{"formula": "W(110) with no preadsorbed species", "case": "band of the rock of CH3 bonded to Si and W (mixed with the rock of CH3 bonded to Si; the higher in wavenumber of 2 such; one mode per cell) at the reacting site after the step SiMe3(NMe2) → SiMe3* + NMe2*, 1.1 nm² supercell", "xc": "DFT-PBEsol", "remark": "such values missed their lab check in r2SCAN+rVV10; the product may have lower forms", "ω_harm [cm⁻¹]": 823}
{"formula": "cubic Mo3Si (trimolybdenum silicide)", "sg": "Pm-3n", "case": "Mn atom occupying a Mo lattice site (MnMo)", "xc": "PBEsol on r²SCAN geometries", "remark": "not checked against measurements", "heat of solution of manganese (references: bulk Mn and bulk Mo) [eV]": 0.53}
{"formula": "hydroxylated α-quartz SiO2(10-10) with 7.6 vicinal silanol groups per nm²", "case": "Ga atom (bonded to 3 C, and to O of the surface) of intact adsorbed GaMe3, 0.76 nm⁻² coverage", "xc": "PBEsol ΔSCF on r²SCAN+rVV10 geometries", "remark": "its lab check passed, but had no case like this; its calibration, in a metal, may not carry over", "EB(Ga 2p3/2) (adsorbate-free surface E_vac = 0, calibrated to one experimental line) [eV]": 1121.90}
{"formula": "cubic Al3Sc (scandium trialuminide)", "sg": "Pm-3m", "case": "L12, (110)[001] shear, remaining stress components relaxed to zero", "xc": "DFT-PBEsol", "shear force per unit deformed area at 1.4% shear strain [GPa]": 1.13, "shear force per unit deformed area at 3.5% shear strain [GPa]": 2.77, "shear force per unit deformed area at 7% shear strain [GPa]": 5.29, "shear force per unit deformed area at 10.5% shear strain [GPa]": 7.77, "shear force per unit deformed area at 14% shear strain [GPa]": 10.1, "shear force per unit deformed area at 17.5% shear strain [GPa]": 11.9}
{"formula": "reaction Ru(Me-amd)2(CO)2* → Ru(Me-amd)2(CO)* + CO* on Al-terminated RuAl(100) precovered with 1.9 Me-amd per nm²", "case": "1.61 nm² cell, Me-amd: N,N'-dimethylacetamidinate", "xc": "harmonic transition-state theory on optB88-vdW//rev-vdW-DF2", "remark": "the same calculation in rev-vdW-DF2 missed its lab check on clean surfaces' barriers; DFT didn't follow the whole path; may be too fast, as any rise to the separated fragments isn't counted", "200 °C forward rate constant, log10(k/s⁻¹)": 3.9, "300 °C forward rate constant, log10(k/s⁻¹)": 5.6, "400 °C forward rate constant, log10(k/s⁻¹)": 6.8}
{"formula": "near-interface O interstitial in HfSiO4/Si(001)", "case": "0.8 Å into the Si from interface 2, the lower (001) face of Si against HfSiO4, bonded to 2 Si at charge 0, bonded to 1 Hf + 1 Si at charge -2", "xc": "hybrid DFT (HSE06)", "remark": "one site in one model; its depth differs with its charge", "net magnetic moment (spin only) in charge state -1 [Bohr magnetons]": 1, "shortest bond length of the O atom, to Si, charge state -1 [Å]": 1.610, "Q(O) from IAO analysis, charge state -1 [e]": -0.88, "Hirshfeld spin population of the most spin-polarized atom, Si, charge state -1 [Bohr magnetons]": 0.50}
{"formula": "a-In-Ga-O (cation ratio In:Ga = 1:2)", "case": "O atom (neighbours Ga at 1.79 Å (which has 4 O), Ga at 1.89 Å (5 O), Ga at 2.00 Å (6 O)), pristine, quenched model 2, 1 eV broadening, energies calibrated against the measured ZnO peak", "xc": "r²SCAN with a full core hole", "remark": "not checked against measurements; a learned potential made the glass", "O K-edge σ_abs at peak 1 of 3 [Mb]": 1.43, "σ_peak (O K-edge, 2nd of 3 peaks) [Mb]": 0.92, "O K-edge XANES peak cross-section (peak 3 of 3) [Mb]": 0.71}
{"formula": "baddeleyite-type hafnium(IV) oxide", "case": "Pd atom occupying a Hf lattice site (PdHf), charge +1, spin 1/2, about C1 symmetry, nucleus: O with 1 Pd at 2.01 Å and 2 Hf at 2.32 to 2.33 Å, with the most spin", "xc": "hybrid DFT (HSE06)", "isotropic hyperfine interaction with the oxygen-17 nucleus [MHz]": -57.6, "electron–nuclear dipolar coupling constant T for ¹⁷O (A∥ = A_iso + 2T) [MHz]": -126, "eQV_zz/h at the ¹⁷O nucleus [MHz]": -12.4, "η": 0.80, "site spin magnetisation (Voronoi-cell integration) [electrons]": 0.863, "s-projected spin magnetization within the atom's PAW sphere [electrons]": 0.013}
{"formula": "gas-phase silylation transition structure for Mo(N(CH3)2)4 + SiH2Cl2 → Mo(N(CH3)2)3(SiHCl2) + HN(CH3)2", "case": "singlet PES, step 1/2", "xc": "ωB97X-D3(BJ)", "r(H–N) for the bond made in the reaction [Å]": 1.25, "Mayer bond index of the H-N bond that the reaction creates": 0.37}
{"formula": "aqueous-phase rupture of the Si–O linkage by HF in hafnium silicate modeled as the cluster SiF3-OHf(OH)3", "case": "microsolvated by 3 extra waters, 1 mol/L etchant, associative route", "xc": "r²SCAN-D4/SMD//B3LYP-D4", "remark": "this method missed its lab check; includes the metal's uptake of water; the metal may hold too few waters; forms with a further bridge, which can be much lower, were left out", "Int3 adduct free energy vs. free reactants (25 °C) [kJ mol⁻¹]": -57.8, "Gibbs free energy change from the separated reactants to the fourth intermediate (an adduct) at 25 °C [kJ mol⁻¹]": -57.5, "G_rel of the 5th TS (Si-O bond scission, T = 25 °C, referenced to separated reactants) [kJ mol⁻¹]": -32.5, "ΔGPC relative to isolated reactants (T = 25 °C) [kJ mol⁻¹]": -53.0}
{"formula": "the reaction Si3H8* → SiH3SiHSiH3* + H* on Si-terminated IrSi(011) (axes b < a < c) precovered with 4.4 PF3 per nm²", "case": "1.57 nm² cell", "xc": "harmonic transition-state theory on r²SCAN+rVV10//rev-vdW-DF2", "remark": "the same calculation in rev-vdW-DF2 missed its lab check on clean surfaces' barriers", "200 °C forward rate constant, log10(k/s⁻¹)": 0.3, "300 °C forward rate constant, log10(k/s⁻¹)": 1.9, "400 °C forward rate constant, log10(k/s⁻¹)": 3.1, "log10 of the unblocked reaction probability per gas-surface encounter at 300 °C (no blocking by the layer)": -11.4}
{"formula": "a-In–Ga–Zn–O with cation ratio In:Ga:Zn = 10:1:1", "case": "O atom (bonded to 3 In; 3.09 Å from the defect) at interstitial H (charge -1; as a hydroxyl; nearest metals In at 2.6 Å, In at 2.6 Å, In at 2.7 Å, In at 2.8 Å and In at 3.1 Å)", "xc": "DFT (r2SCAN)", "remark": "not checked against measurements; a learned potential made the glass; it may ionize in a larger cell; metals trap two of the electrons, and in HSE06 such forms are almost never as stable as charge +1; without the cell's charged background, about 0.2 eV higher per unit of positive charge; with the core hole its sign may differ", "initial-state O 1s core-level shift (CLS) from the mean O binding energy in the defect-free film [eV]": -0.21, "initial-state contribution to the O 1s binding energy shift, referenced to the same atom with no defect present [eV]": 0.06}
{"formula": "CHCHC adsorbate on NiAl(100), Al-terminated", "xc": "rev-vdW-DF2", "net Bader charge of the adsorbate [e]": -2.49, "ΔΦ (after minus before adsorption) at one adsorbate per 1.0 nm² [eV]": -0.22, "highest harmonic vibrational frequency of the adsorbate [cm⁻¹]": 2997}
{"formula": "p(2×2)-O on Ir(111) at a quarter monolayer in fcc hollows", "case": "band of the antisymmetric Pt-C stretch of CH bonded to two C and Pt (mixed with the skeletal bend at CH bonded to two C and Pt; one mode per cell) at the reacting site after the step Pt(MeCp)Me3 → C9H15Pt* + H* (Pt(MeCp)Me3 dissociates at a C-H bond of the ring's methyl), 1.0 nm² supercell", "xc": "DFT-PBEsol", "remark": "not checked against measurements; the product may have lower forms", "infrared band strength per cell for out-of-plane polarisation [km/mol]": 0.0}
{"formula": "hexagonal NbSi2 (niobium disilicide)", "sg": "P6222", "case": "Pt impurity, Δμi ≤ 0 and vacancy E_f ≥ 0 as the only bounds on the rich limits, no limits from other compounds", "xc": "optB86b-vdW on r²SCAN geometries", "remark": "the same calculation in r2SCAN missed its lab check", "equilibrium activation energy Q for diffusion via Si vacancies in the Nb-rich limit, measured from its lowest-energy site [eV]": 2.16, "equilibrium Ea for Si-vacancy-assisted diffusion from the ground-state site, Si-rich [eV]": 3.63}
{"formula": "bare GaN(10-10)", "case": "ordered monolayer of the thiol C2H6S (R-SH → RS* + H*, R = ethyl, H* on a surface anion), 4.06 molecules per nm², 2 per cell", "xc": "r²SCAN+rVV10 on rev-vdW-DF2 geometries", "remark": "not checked against measurements", "reaction energy per molecule relative to the uncoated surface and gas-phase molecules (negative = favorable) [eV]": -3.01}
{"formula": "O vacancy with added 2 H near the interface of SiO2 on Si(001) (model 2)", "case": "Si side of interface 1, d = 0.8 Å", "xc": "hybrid DFT (HSE06)", "remark": "one site in one model", "net magnetic moment (spin only) in charge state -1 [Bohr magnetons]": 1, "Hirshfeld spin population of the most spin-polarized atom, Si, charge state -1 [Bohr magnetons]": 0.41}
{"formula": "a-Ga-Zn-O (cation ratio Ga:Zn = 1:1)", "case": "O atom (bonded to 1 Ga and 3 Zn; 2.68 Å from the defect) at an O vacancy holding one H (charge +1; as H on metal; the missing O was bonded to 2 Ga and 1 Zn; nearest metals Ga at 1.6 Å, Ga at 2.0 Å, Zn at 2.5 Å, Zn at 3.1 Å and Zn at 3.3 Å)", "xc": "DFT (r2SCAN)", "remark": "not checked against measurements; a learned potential made the glass; without the cell's charged background, about 0.2 eV higher per unit of positive charge; with the core hole its sign may differ", "initial-state O 1s core-level shift (CLS) from the mean O binding energy in the defect-free film [eV]": 0.51, "initial-state contribution to the O 1s binding energy shift, referenced to the same atom with no defect present [eV]": 0.12}
{"formula": "cubic ordered Mg0.25Zn0.75Se", "sg": "P-43m", "case": "interstitial As (As_i), chemically ordered alloy, growth conditions giving the lowest formation energy, Δμ(As) = 0 eV with respect to elemental As", "xc": "r²SCAN with HSE06 band edges", "remark": "a lower state may be missing; an unsure finite-size correction; not checked against measurements", "ΔEf(q = +4) with the Fermi energy at the VBM [eV]": 1.39}
{"formula": "AlN", "sg": "P63mc", "case": "In on Al's site at the perfect basal screw dislocation, Burgers vector 1/3⟨11-20⟩, line along ⟨11-20⟩, core structure: shuffle set, in the middle of a six-membered ring, one defect per 12.4 Å of line", "xc": "HSE06 on r²SCAN geometries", "remark": "the same calculation in r2SCAN missed its lab check in Si", "binding energy to the dislocation (positive = attractive) at a Fermi level 0.27 eV above the VBM [eV]": 1.07, "binding energy to the dislocation (positive = attractive) at a Fermi level 5.28 eV above the VBM [eV]": 2.20}
{"formula": "reaction Hf(NH2)(Cp)* + H* → Hf(NH2)* + CpH* on Hf/N-terminated HfN(100)", "xc": "harmonic transition-state theory on RPBE//rev-vdW-DF2", "remark": "close to its periodic image, so may depend on the cell's size; only an estimate, as no saddle converged", "log10 of the reverse reaction rate per site in s⁻¹ at unit coverages and 300 °C": 13.1}
{"formula": "cubic ceric oxide", "case": "Sc atom occupying a Ce lattice site (ScCe), net magnetization 3 μB (q = +2), 2 μB (q = +1)", "xc": "DFT (r2SCAN)", "remark": "the same atoms are lower as another defect; such energies were too low in their lab check", "vertical PL energy, conduction band electron captured by the defect at q = +2 [eV]": 1.15, "vertical optical ionization energy, hole to the valence band, initial charge state +2 [eV]": 1.08}
{"formula": "amorphous Si3N4 with one added V atom", "case": "total charge +4, EF halfway between the band edges, sample mean over cells with the metal at each cell's lowest-energy site", "xc": "DFT (r2SCAN)", "remark": "not checked against measurements; a learned potential made the glass; charge or spin leaves the guest in some cells; the guest binds to a flaw of the glass in some cells", "dissolution energy relative to bulk V [eV]": 4.68, "E_sol (ref. free V atom) [eV]": 0.03}
{"formula": "diamond cubic elemental silicon", "sg": "Fd-3m", "case": "complex formed by a substitutional Te impurity and a substitutional S impurity (TeSi–SSi), net magnetization 1 μB (q = +1), 0 μB (q = 0)", "xc": "DFT (r2SCAN)", "remark": "depends on the cell's size", "total mass-weighted distortion ΔQ (+1/0) [amu^½ Å]": 0.45, "maximum displacement of any atom between the q = +1 and q = 0 geometries [Å]": 0.03}